When UAcCe₂O₈ [Pmmm] is calculated with r²SCAN+U, the effective electron mass in the b direction is 8.4 m0, the electron effective mass along a is 11 m0 and the effective mass of electrons along the crystallographic c axis is 12 m0.

We ran r²SCAN on KMgH₉C₂O₁₀ [P-1] and found that its effective mass of electrons at an angle of 36° to the crystallographic a axis is 0.58 m0, its conduction-band effective mass 45° off the bc-plane normal is 0.59 m0 and its electron effective mass at 29° from the normal to the ab plane is 0.62 m0.

When Pr(NH2SO3)3·2H2O [P-1] is calculated with r²SCAN+rVV10, the effective mass of electrons at an angle of 8° to the crystallographic a axis is 4.5 m0, the me* at 12° from b is 6.1 m0 and the electron effective mass at 14° from the normal to the ab plane is 8.7 m0.

We ran r²SCAN on ReLi₅O₆ [C2/m] and found that its electron effective mass at 5° from the normal to the ab plane is 2.4 m0 and its conduction-band effective mass normal to that direction is 1.8 m0.